Computed values

ε-gallium(II) selenide was studied in r2SCAN+rVV10 (remark: without LO-TO splitting), where its highest-frequency Γ mode without LO–TO splitting equals 310 cm-1. In the lab, it shows a highest zone-centre phonon of 307.8 cm⁻¹ (ε, single crystal, 298 K, A1', highest Raman-active mode, Raman scattering). RhTe3 [No. 12] (wavelength: 633, thickness: 10) was studied in r²SCAN, where its plasma energy (minimum over polarisation directions) equals 1.84 eV, its ωp,mid/ωp,max (principal values) equals 0.66, its reflectivity at 633 nm equals 50 %, its −ε1/ε2 at 633 nm equals 0.00, its L* value equals 77 and its red–green coordinate a* equals -1. Within r²SCAN, TiGaAl [No. 141] is found to have a calculated energy gap of 0.00 eV. SnHPO3·H2O [No. 1] was studied in HSE06, where its calculated energy gap equals 5.22 eV. Within GGA-PBE, tantalum hemicarbide (Ta2C) [No. 58] is found to have a formation energy per atom of -0.58 eV/atom. Experiment gives Ta2C (P-3m1) a formation enthalpy of -51 kcal/mol (298 K). MgBC [No. 187] was studied in r²SCAN, where its plasma energy (minimum over polarisation directions) equals 7.67 eV, its α_sol (flat surface) equals 12 %, its −ε1/ε2 at 633 nm equals 13.01, its reflectivity at 633 nm equals 96 %, its T_vis (daylight, 10 nm thick film) equals 74 % and its polarization-dependent reflectance difference (633 nm) equals 2 points. Within r2SCAN+rVV10, LiBaBr3 [No. 40] is found to have a net spin moment of 0.00 μB per atom. Within isotropic Eliashberg theory in r2SCAN, SrPtC3 [No. 191] is found to have an isotropic Eliashberg Tc of 0.0 K.